TASK run on regular O atom (as a self-trapping site) near the interface of amorphous Al2O3 on amorphous InGaZn4O7, interface 1, depth 3.0 Å into a-Al2O3, 2 aluminum neighbors (remark: one site in one model; shallow levels aren't counted) finished: stable charge across the gap of amorphous InGaZn4O7 = 0.00 e
RPBE + harmonic transition-state theory on rescaled r2SCAN geometries and vibrations run on TiSi2 (Cmcm), Cl migration by the interstitial mechanism, on the way Cl takes a site of Si and pushes that atom out, in the fastest direction, along [001], under 1 bar each of HCl and H2, as if the solution stayed dilute and no compound formed (remark: not checked against measurements; one hop wasn't confirmed by a DFT saddle, so a barrier may be higher; reaching this path from the most stable site may cost more) finished: log10 of the permeability in atoms/(m s) (100 °C) = -86.3, log10 of the permeability in atoms/(m s) (400 °C) = -40.1, log10 of the permeability in atoms/(m s) (800 °C) = -18.5
HISS run on rutile SnO2 (P42/mnm), Ir on Sn's site, net spin 1 μB at charge +2 and 2 μB at charge +1 (remark: this method missed its lab check) finished: transition level above valence band (+2/+1) = 0.48 eV, transition level below conduction band (+2/+1) = 3.57 eV
DFT (r2SCAN) run on interstitial O near the interface of monoclinic HfO2(001) on amorphous SiO2, 2.1 Å into the monoclinic HfO2 from interface 1, bonded to 1 O at charge +2, bonded to 1 Hf + 2 Si at charge -2 (remark: one site in one model; includes a wider rearrangement of the stack; the defect moves or rebonds away from this site; not converged with the cell's size; its depth differs with its charge; the same calculation in HSE06 missed its lab check) finished: transition level above valence band of monoclinic HfO2 (+2/0) = 0.92 eV
r2SCAN + Kubo-Greenwood on PBEsol geometries run on Ru (P63/mmc), randomly placed Zr atoms on Ru sites, 12.0 per 100 lattice sites, atoms at rest, averaged over directions finished: residual resistivity = 53.5 μΩ cm, residual resistivity per defect concentration = 4.5 μΩ cm per % of sites
r2SCAN+rVV10 run on NH2/H-terminated AlN(10-10) (one NH2 on each surface Al, one H on each surface N), band of the rock of NH2 bonded to Al (mixed with the Al-N stretch of NH2 bonded to Al; 4 modes per cell) at the reacting site after the step N-H* + N-Hf(NH2)3* → (N)2Hf(NH2)2* + NH3 (earlier: HfCl4 binds at N-H and loses Cl as HCl, then NH3 replaces the grafted group's Cl with NH2, releasing HCl (three times)), in-plane cell area of 0.9 nm² (remark: not checked against measurements; the product may have lower forms) finished: infrared intensity (per cell, field normal to the surface) = 14 km/mol
DD-PBE0 on HSE06 geometries run on β-Ga2O3 (C2/m), Li on Ga's site next to Si on Ga's site, charge 0, spin 1/2, on the Ga site with 4 O at a mean 1.84 Å and the Ga site with 4 O at a mean 1.84 Å, about C1 symmetry, nucleus: Ga with 4 O at 1.81 to 1.89 Å, 1.89 Å from the atom with the most spin finished: quadrupole coupling eQVzz/h of ⁶⁹Ga = -25.0 MHz, net spin on the atom (in its Voronoi cell) = -0.006 electrons
rev-vdW-DF2 run on solid Sn(S2CNEt2)4, C2/c molecular crystal with 2 formula units in the primitive unit cell (remark: this method missed its lab check on differences between like compounds) finished: change in zero-point energy on sublimation = -6.0 kJ/mol
r2SCAN + T-matrix run on silicon, K in an interstitial position, defect charge of +1 (remark: not checked against measurements) finished: lowest resonant phonon-scattering frequency (sharp or broad, from the scattering phase shifts) = 7.2 THz
DFT (PBEsol) run on ruthenium grain-boundary diffusion along the CSL Σ5 (210)[001] symmetric tilt boundary in face-centred cubic rhodium (remark: the same calculation in r2SCAN missed its lab check) finished: energy of the substitutional Ru above the most stable state of Ru there = 0.00 eV, energy of the Ru interstitial or interstitialcy above the most stable state of Ru there = 1.27 eV
TASK run on an O vacancy near the interface of amorphous La2O3 on amorphous HfO2, 0.4 Å into the amorphous HfO2 from interface 2, at a site bonded to 3 Hf + 1 La (remark: one site in one model; not converged with the cell's size; a lower structure may be missing; the same calculation in HSE06 missed its lab check) finished: effective correlation energy U (charge +1) = -0.44 eV
harmonic transition-state theory on RPBE//rev-vdW-DF2 run on the reaction HfI4* + Si* → HfI3* + SiI* on Si-terminated HfSi(210) (axes b < c < a) finished: log10 of the forward rate constant in s⁻¹ (200 °C, per site at unit coverages) = 4.8, log10 of the forward rate constant in s⁻¹ (300 °C, per site at unit coverages) = 6.1, log10 of the forward rate constant in s⁻¹ (400 °C, per site at unit coverages) = 7.0, log10 of the backward rate constant in s⁻¹ (300 °C, per site at unit coverages) = 8.3
transition-state theory on HSE06-D3(BJ)//r2SCAN+rVV10 with a ωB97M-V cluster correction run on (100)-oriented Si0.5Ge0.5 with every surface dimer passivated as Si–OH and Ge–H, on alternate sides of the dimer row, etch step (*GeH)(*Si)2Si(OH) + HBr(g) → (*GeH)(*Si)2SiBr + H2O(g) (HBr replacing OH), target Si bound before the step to O at 1.66 Å, Ge at 2.47 Å and two Si neighbours at 2.35 and 2.36 Å, 1.66 Å bond severed, in-plane cell area 1.22 nm² (remark: r2SCAN+rVV10 missed its lab check on barriers; one random arrangement of the alloy) finished: log10 of the rate of crossing the barrier in s⁻¹ (from the gas at 1 Torr, per free site, 25 °C) = -4.1, log10 of the rate of crossing the barrier in s⁻¹ (from the gas at 1 Torr, per free site, 250 °C) = -1.3, log10 of the rate of crossing the barrier in s⁻¹ (from the gas at 1 Torr, per free site, 600 °C) = 0.2, log10 of the rate constant of crossing the barrier in s⁻¹ (from the adsorbed state, 25 °C) = 0.0, log10 of the rate constant of crossing the barrier in s⁻¹ (from the adsorbed state, 250 °C) = 5.4, log10 of the rate constant of crossing the barrier in s⁻¹ (from the adsorbed state, 600 °C) = 8.3
DFT (r2SCAN) run on dititanium nitride (#136), Hf on the Ti site finished: magnetic moment of Hf = 0 μB, relaxation volume = 4.9 Å³, shortest Hf-N distance = 2.14 Å
DFT (r2SCAN) run on AlAs (space group F-43m) doped with 6.8×10²⁰ cm⁻³ Si occupying 3.12% of the As sublattice, host at its undoped r2SCAN lattice constants, with an ordered array of neutral impurities (remark: not checked against measurements) finished: mean linear lattice strain if the cell were freed = 0.042 %, linear lattice strain per dopant density = 0.62 Å³, calculated change in the band gap from the dopants' lattice strain alone = 0.002 eV
r2SCAN+rVV10 run on FeF3(01-12) at its fivefold site, reaction Fe(hfac)3* → Fe vacancy + Fe(hfac)3(g) at a top Fe atom (originally bonded to 5 F), 1.33 nm² cell (remark: not checked against measurements; a state may be metastable; another spin state is close in energy; crowded by its periodic images) finished: desorption energy of the etch product = 2.77 eV
HSE06 on r2SCAN geometries run on R3m-phase InGaZnO4 doped on the Ga site at Ta/(Ta + Ga) = 11.1 at.% (1.4×10²¹ Ta atoms/cm³), crystalline, Ga and Zn in distinct layers, ordered neutral dopants, lattice constants fixed at pristine r2SCAN values, dopant site symmetry m, SOC neglected (remark: not checked against measurements) finished: calculated band gap of the undoped host = 2.995 eV
hybrid DFT (HSE06) run on bixbyite indium(III) oxide, N on the O site neighboring Ga on the In site, charge +3, spin 1, on the In site with 6 O at a mean 2.19 Å, about C1 symmetry, nucleus: In with 6 O at 2.09 to 2.44 Å, 3.3 Å from the atom with the most spin (remark: the ground state is unsure; the isotropic part lacks core polarization) finished: principal ¹¹⁵In hyperfine value (smallest in size) = 9.07 MHz, principal ¹¹⁵In hyperfine value (middle in size) = 9.55 MHz, principal ¹¹⁵In hyperfine value (largest in size) = 18.6 MHz
PBE0-D3(BJ)//ωB97X-D3(BJ) run on gas-phase dissociative electron attachment e⁻ + BMe2(acac) → BMe(acac) + CH3⁻, acac: acetylacetonato (remark: not checked against measurements) finished: thermochemical threshold energy at 0 K = 2.24 eV
HISS + transition-state theory with r2SCAN prefactors run on interstitial H in amorphous Sn-Zn-O with an Sn/Zn atomic ratio of 1/2, average over sites (remark: a learned potential made the glass; not checked against measurements; leaves out hops that are too fast for the theory, which lowers the mean) finished: log10 of the lowest-barrier hop's rate per second (charge +1, the proton moves to another O, at 100 °C) = 4.3, log10 of the lowest-barrier hop's rate per second (charge +1, the proton moves to another O, at 250 °C) = 6.8, log10 of the lowest-barrier hop's rate per second (charge +1, the proton moves to another O, at 400 °C) = 8.2
LAK on r2SCAN geometries run on c-BN:Ge (F-43m) with Ge_B on 1.56% of B sites, 1.3×10²¹ cm⁻³, periodic dopants in the neutral charge state, lattice vectors of the r2SCAN-relaxed undoped host, spin-orbit effects omitted (remark: the same calculation in HSE06 missed its lab check) finished: calculated change in the band gap (undoped host with as many electrons in jellium) = -0.022 eV, optical effective mass (undoped host with as many electrons in jellium) = 0.425 m_e, unscreened plasma energy (undoped host with as many electrons in jellium) = 2.08 eV
rev-vdW-DF2 run on CO2 adsorbed on the clean Pd(111) surface, not dissociated, surface concentration 0.95E14 cm-2 (remark: the same calculation in r2SCAN+rVV10 missed its lab check) finished: adsorption energy (negative if bound) = -0.18 eV
r2SCAN ΔSCF run on amorphous In-Ga-O with In:Ga = 3:1, O atom (neighbours Ga at 1.87 Å (which has 4 O), Ga at 1.92 Å (4 O), In at 2.33 Å (6 O), In at 2.34 Å (5 O); 2.58 Å from the defect) at an O vacancy (charge +2; the missing O was bonded to 2 In and 2 Ga; nearest metals Ga at 2.2 Å, Ga at 2.3 Å, In at 2.3 Å, In at 2.4 Å and Ga at 3.6 Å) (remark: not checked against measurements; a learned potential made the glass; without the cell's charged background, about 0.2 eV higher per unit of positive charge) finished: core-level O 1s binding-energy shift (relative to its element's mean in the defect-free film) = 0.92 eV
DFT (r2SCAN) run on a-La2O3/a-SiO2 interface with a nearby oxygen vacancy, depth in a-La2O3 = 0.5 Å, relative to interface 1 (remark: one site in one model; the same calculation in HSE06 missed its lab check) finished: transition level above valence band of amorphous La2O3 (+1/0) = 1.59 eV